DFT results

[HSE06 hybrid DFT] CoGaGe (space group No. 216): formation energy from the elements = 0.0 eV per atom
[MS-PBEl] Cd₂HgSTe₂ (space group No. 156): formation energy from the elements = -0.4 eV per atom
[r2SCAN+SOC] scandium(III) selenide (space group No. 15) (remark: doubtful: it includes the strain energy of another functional's geometry): formation energy from the elements = -1.9 eV per atom
[GGA-PBEsol] Zr2PdCu2 (space group I4/mmm): formation energy from the elements = -0.3 eV per atom
[SCAN] RbAu3Se2 (space group P-3m1): formation energy from the elements = -0.5 eV per atom
[DFT-LDA] Mg₂Cd₂S₃Te (space group No. 160) (remark: doubtful: it includes the strain energy of another functional's geometry): formation energy from the elements = -0.9 eV per atom
[GGA-PBEsol] HfTi2SiO8 (space group Imm2): formation energy from the elements = -3.1 eV per atom
[r2SCAN meta-GGA] Fr₂CuAgS₄ (space group No. 38): formation energy from the elements = -0.6 eV per atom
[rVV10] V₃Co₂Ir (space group No. 12) (remark: doubtful: it includes the strain energy of another functional's geometry): formation energy from the elements = -0.2 eV per atom
[GGA-PBEsol] ScAgSi (space group No. 187): formation energy from the elements = -0.5 eV per atom
[HSE06 hybrid DFT] Ga₃AsSb₂ (space group No. 36) (remark: doubtful: it includes the strain energy of another functional's geometry): formation energy from the elements = -0.3 eV per atom
[PET-OMAD-S (machine-learned potential)] RbKZn₂As₂ (space group No. 164): formation energy from the elements = -0.4 eV per atom
[GGA-PBEsol] Na₃CrH₆ (space group No. 148): formation energy from the elements = -0.1 eV per atom
[DFT-LDA] YRuZn (space group No. 187): formation energy from the elements = -0.2 eV per atom
[SCAN] LaPd₂Al (space group No. 194): formation energy from the elements = -1.0 eV per atom
[PET-OMat-S (machine-learned potential)] Cu2InGaSe4 (space group I-42m): formation energy from the elements = -0.5 eV per atom
[GGA-PBEsol] Pb₃As₄ (space group No. 215): formation energy from the elements = 0.2 eV per atom
[GGA-PBEsol] Cs₂SrSnCl₆ (space group No. 225): formation energy from the elements = -1.9 eV per atom
[GGA-PBEsol] ScGa2AlN4 (space group P3m1): formation energy from the elements = -1.1 eV per atom
[r2SCAN+SOC] Ta2Nb3 (space group Fmmm): formation energy from the elements = 0.0 eV per atom
[rev-vdW-DF2] Sn₂PtSe₃S₃ (space group No. 1): formation energy from the elements = -0.4 eV per atom
[DFT-LDA] AsPTe3 (space group Cm): formation energy from the elements = 0.1 eV per atom
[SevenNet-l3i5 (machine-learned potential)] LaAlSi₂ (space group No. 164): formation energy from the elements = -0.5 eV per atom
[WC] ScNb2Al4 (space group I4/mmm): formation energy from the elements = -0.4 eV per atom
[HSE06 hybrid DFT] CuInSn (space group No. 216) (remark: doubtful: it includes the strain energy of another functional's geometry): formation energy from the elements = 0.0 eV per atom
[TPSS] Al₂In₂BiAsSb₂ (space group No. 42) (remark: doubtful: it includes the strain energy of another functional's geometry): formation energy from the elements = -0.1 eV per atom
[GGA-PBEsol] Ag2CuSnS4 (space group Fmm2): formation energy from the elements = -0.2 eV per atom
[optB88-vdW] lutetium pyrosilicate (space group No. 227) (remark: doubtful: it includes the strain energy of another functional's geometry): formation energy from the elements = -3.4 eV per atom
[r2SCAN+SOC] SrLaZnIn (space group F-43m): formation energy from the elements = -0.4 eV per atom
[HSE06 hybrid DFT] LuAgOS (space group No. 67): formation energy from the elements = -2.0 eV per atom
[PET-OMat-S (machine-learned potential)] WNbCN (space group No. 51): formation energy from the elements = -0.3 eV per atom
[HSE06 hybrid DFT] SrNiTeO₆ (space group No. 149): formation energy from the elements = -1.5 eV per atom